TiCuZnAl in Pmmm by r²SCAN -> density 5.945 g/cm³, average distance from each atom to its closest neighbor 2.705 Å, cell parameter a 3.776 Å, b-axis length 3.875 Å, length of lattice vector c 3.890 Å, average Cu-site bond length (12 nearest neighbors) 2.720 Å
Hf3Zr in Pm-3m by rSCAN -> density of states N(E) averaged over approximately E_F ± 0.2 eV 1.414 states/eV per atom, average Fermi velocity 4.046 10⁵ m/s
cubic CdSe in F-43m, cubic, +2% (110) biaxial strain by AM05 -> calculated minimum direct band gap 0.489 eV; vs measured: unstrained CdSe (zincblende, F-43m): band gap 1.7 eV (300 K)
SnGeO4 in P21/c by PET-OMat-S (machine-learned potential) -> atomic volume 10.3 Å³ per atom